When Si-site Ti near the boundary between SiO₂ and polar-face 4H-SiC (1.3 Å from the SiO₂/4H-SiC(000-1) interface (C face, interface 2), on the SiC side, site bonded to 4 C) is calculated with hybrid DFT (HSE06) (remark: one site in one model), the vertical level above valence band of 4H-SiC (charge +1 to 0) is 0.82 eV, the relaxation energy after the vertical transition (charge +1 to 0) is 0.66 eV and the mass-weighted displacement ΔQ between the charge states (+1/0) is 1.4 amu^½ Å.